1. α-quartz SiO2, nearest-neighbor S(O)–V(O) pair, μ_tot(q = -1) = 1 μB, μ_tot(q = -2) = 0 μB, q = -2 in a metastable atomic configuration: HISS (remark: the same atoms are lower as another defect; such barriers missed their lab check, and real ones can be far lower) classical e⁻ capture barrier (CCD curve crossing, q_initial = -1) 0.59 eV, electron capture barrier from Marcus theory (initial charge state -1) 0.43 eV
2. Si, nearest-neighbor V(Si)–H(i) pair, μ_tot(q = 0) = 1 μB, μ_tot(q = -1) = 2 μB: DD-r²SCAN (remark: the spin is unsure; the carrier changes its orbital on the way; such barriers missed their lab check, and real ones can be far lower) classical e⁻ capture barrier (CCD curve crossing, q_initial = 0) 0.06 eV, electron capture barrier from Marcus theory (initial charge state 0) 0.06 eV, Marcus activation energy for hole capture by the defect in charge state -1 0.35 eV
3. monoclinic HfO2 (P21/c), nearest-neighbor F(O)–H(i) pair, 3-fold Hf-coordinated O site, mean distance 2.08 Å, total magnetic moment 1 μB for q = +1 and 0 μB for q = 0, metastable configuration for q = +1: DD-r²SCAN (remark: one charge is never the lowest (negative U); one vibration describes it poorly; the host also self-traps holes; such barriers missed their lab check, and real ones can be far lower) classical barrier to hole trapping by the defect in charge state 0, from configuration-coordinate curves 0.27 eV, Marcus activation energy for hole capture by the defect in charge state 0 0.05 eV
4. β-Si3N4, N(Si), μ_tot(q = 0) = 1 μB, μ_tot(q = -1) = 0 μB, q = 0 in a metastable atomic configuration: HISS (remark: from an extrapolated curve; such barriers missed their lab check, and real ones can be far lower) classical barrier to hole trapping by the defect in charge state -1, from configuration-coordinate curves 0.49 eV
5. alpha-Al2O3 (R-3c), Rh(Al), μ_tot(q = -1) = 1 μB, μ_tot(q = -2) = 2 μB: DFT-r2SCAN (remark: such barriers missed their lab check, and real ones can be far lower) classical e⁻ capture barrier (CCD curve crossing, q_initial = -1) 0.01 eV, electron capture barrier from Marcus theory (initial charge state -1) 0.01 eV, Marcus activation energy for hole capture by the defect in charge state -2 2.33 eV
6. sinoite (Si2N2O), V(N), μ_tot(q = -1) = 0 μB, μ_tot(q = -2) = 1 μB: DFT-HSE06 (remark: such barriers missed their lab check, and real ones can be far lower) classical e⁻ capture barrier (CCD curve crossing, q_initial = -1) 0.06 eV, electron capture barrier from Marcus theory (initial charge state -1) 0.06 eV
7. gallium nitride (GaN), Au(i), μ_tot(q = +1) = 0 μB, μ_tot(q = 0) = 1 μB, q = +1 in a metastable atomic configuration: HISS (remark: such barriers missed their lab check, and real ones can be far lower) classical e⁻ capture barrier (CCD curve crossing, q_initial = +1) 0.08 eV
8. zinc-blende InP (F-43m), Ga on P's site, net spin 2 μB at charge +2 and 3 μB at charge +1: DD-r²SCAN (remark: one charge is never the lowest (negative U); the same atoms are lower as another defect; the spin is unsure; such barriers missed their lab check, and real ones can be far lower) classical barrier to hole trapping by the defect in charge state +1, from configuration-coordinate curves 0.08 eV